First-principles data

Crystal; Space group; Functional; Result
As3In4P; No. 25; DFT-PBEsol; "lattice constant a 4.264 angstrom; unit cell dimension b 8.536 angstrom; c-axis lattice parameter 6.044 angstrom"
NbSi4Ti3; No. 47; DFT-r2SCAN; DOS within ~0.4 eV of EF 0.546 states/eV per atom